First-principles data

DFT-r2SCAN predicts that the (210) surface of Nb4Ge2C [Fd-3m] has a surface energy per unit area of 2.21 J m⁻².
DFT-r2SCAN gives the (0001) surface of Pt2Au [P-3m1] a surface energy per unit area of 1.32 J m⁻².
r²SCAN+rVV10 predicts that the (11-23) facet of rhombohedral Bi2AsTe [R-3m, #166] has a surface energy per unit area of 0.36 J m⁻².
DFT-r2SCAN gives the (0001) facet of trigonal Li3Ni4Al2 [P-3m1, #164] (no spin) a surface energy per unit area of 0.79 J m⁻².
DFT-r2SCAN predicts that the (201) facet of orthorhombic ScPtGe [Pnma, #62] has a surface energy per unit area of 1.47 J m⁻².
DFT-r2SCAN predicts that the (100) facet of tetragonal MgZn7Sn8As16 [I-4, #82] (remark: may be polar) has a surface energy per unit area of 0.76 J m⁻².
DFT-r2SCAN gives the (01-15) facet of rhombohedral CuMo17N36 [R3m, #160] a surface energy per unit area of 2.26 J m⁻².
DFT-r2SCAN predicts that the (0001) facet of hexagonal Pd3InGa2 [P6/mmm, #191] has a surface energy per unit area of 1.15 J m⁻².
r²SCAN+rVV10 predicts that the (10-1) surface of Cs2AsTe3 [P21/c] has a surface energy per unit area of 0.29 J m⁻².
r²SCAN+rVV10 predicts that the (201) facet of tetragonal SnTe3 [P4/mmm, #123] (remark: perhaps lowered by a distortion) has a surface energy per unit area of 0.34 J m⁻².
DFT-r2SCAN predicts that the (001) surface of Hf3InN [Cmcm] has a surface energy per unit area of 1.87 J m⁻².
DFT-r2SCAN gives the (021) facet of monoclinic Zr2TiSnO8 [P2, #3] a surface energy per unit area of 1.42 J m⁻².
DFT-r2SCAN predicts that the (11-22) surface of AlB2-type NbB2 [P6/mmm] has a surface energy per unit area of 2.02 J m⁻².
DFT-r2SCAN gives the (13-3) facet of α-Na2PtO3 [C2/c, #15] a surface energy per unit area of 1.15 J m⁻².
DFT-r2SCAN gives the (131) surface of SrCa5O6 [C2/m] a surface energy per unit area of 0.74 J m⁻².
DFT-r2SCAN gives the (110) surface of CoNiGa2 [P4/mmm] a surface energy per unit area of 1.40 J m⁻².